Simulation summary

At the r2SCAN meta-GGA level, monoclinic Li$_3$PmTb$_2$S$_6$ (C2/m) shows a mean Bader basin volume (Li) of 4.0 Å³, a mean Bader basin volume (Pm) of 17.8 Å³, a mean Bader basin volume (Tb) of 15.8 Å³ and a mean Bader basin volume (S) of 31.8 Å³. According to r2SCAN meta-GGA, tetragonal Zr$_2$PtZn (P4/mmm) has a permittivity at 633 nm (ε1) of -5.0 and a permittivity at 633 nm (ε2) of 21. At the r2SCAN meta-GGA level, α-gadolinium shows a colour CIELAB (L*) of 77, a colour CIELAB (a*) of 4, a colour CIELAB (b*) of 1 and a colour CIELAB (C*) of 5. At the r2SCAN meta-GGA level, triclinic InSnF$_4$ (P$\bar{1}$) shows an electrons per atom (filled shells, Sn 5p) of 0.7, a band centre from the valence band top (filled shells, Sn 5p) of -6.22 eV, an electrons per atom (filled shells, F 2p) of 5.6 and a band centre from the valence band top (filled shells, F 2p) of -5.18 eV.